We ran r²SCAN+rVV10 on the band of the symmetric C-H stretch of CH3 bonded to N (2 modes per cell) at the reacting site after the step O-H* + O-Hf(NEtMe)3* → (O)2Hf(NEtMe)2* + HNEtMe (earlier: Hf(NEtMe)4 binds at O-H and loses NEtMe as HNEtMe) on a-SiO2 (4.1 OH/nm²) (A_cell = 1.5 nm²) (remark: not checked against measurements; one small patch, and a learned potential made the glass; the product may have lower forms) and found that its out-of-plane IR intensity per cell is 1.9 km/mol.
We ran rev-vdW-DF2 on the band of the umbrella of GeH3 bonded to Ge (one mode per cell) at the reacting site after the step GeH4(g) → GeH3* + H* (at two bonded surface atoms (bare Ge and bare Ge)) on otherwise H-passivated (110) surface of Ge (A_cell = 1.4 nm²) (remark: not checked against measurements; the product may have lower forms) and found that its out-of-plane IR intensity per cell is 82 km/mol.
When the band of the bend of SiH bonded to three Si (mixed with the symmetric Si-C stretch of CH3 bonded to Si; 9 modes per cell) at the reacting site after the step Si-H* + SiMe3(NMe2) → Si-SiMe3* + HNMe2 on H-terminated Si(111) (one H per surface Si atom) (A_cell = 1.2 nm²) is calculated with r²SCAN+rVV10 (remark: not checked against measurements; this method's intensities are noisy on Si and Ge, and weak ones by twofold or more; the product may have lower forms), the out-of-plane IR intensity per cell is 5.6 km/mol.
When the band of the antisymmetric deformation of CH3 bonded to Si (6 modes per cell) at the reacting site after the step O-H* + SiMe3(NMe2) → O-SiMe3* + HNMe2 on hydroxylated α-Al2O3(0001), with 15.3 bridging OH per nm² (1.4 nm² cell) is calculated with DFT-PBEsol (remark: not checked against measurements; the product may have lower forms; rough, from few k-points), the IIR per cell (in-plane, x + y) is 1.7 km/mol.
We ran r²SCAN+rVV10 on the band of the C-H stretch of CH3 bonded to N (the 3rd highest in wavenumber of 3 such; one mode per cell) at the reacting site after the step N-H* + Hf(NMe2)4 → N-Hf(NMe2)3* + HNMe2 on AlN(10-10), with one NH2 on each top Al and one H on each top N (0.9 nm² cell) (remark: not checked against measurements; noisy force constants; the product may have lower forms) and found that its out-of-plane IR intensity per cell is 2.3 km/mol.
We ran r²SCAN+rVV10 on the band of the N-H stretch of hydrogen-bonded NH bonded to three Ga (6 modes per cell) on GaN(10-10), with one F on each top Ga and one H on each top N (1.0 nm² cell) (remark: not checked against measurements) and found that its out-of-plane IR intensity per cell is 110 km/mol.
We ran DFT-PBEsol on the band of the umbrella of CH3 bonded to Si (one mode per cell) at the reacting site after the step N-H* + SiMe2(NMe2)2 → N-SiMe(NMe2)2* + CH4 on β-Si3N4(0001) with 6.0 NH2 and 6.0 NH per nm² (1.5 nm² cell) (remark: not checked against measurements; the product may have lower forms) and found that its out-of-plane IR intensity per cell is 4.9 km/mol.